DFT results

[harmonic transition-state theory on r2SCAN+rVV10//rev-vdW-DF2] SiCl2N(CH3)2(a) → N(CH3)2(a) + SiCl2(a), CoSi2(110), Co/Si termination (remark: the same calculation in rev-vdW-DF2 missed its lab check on barriers): lg(k_fwd/s⁻¹) at 200 °C = 5.9, lg(k_fwd/s⁻¹) at 300 °C = 7.2, lg(k_fwd/s⁻¹) at 400 °C = 8.1, 300 °C reverse rate constant per site at unit coverages, log10(k/s⁻¹) = 5.7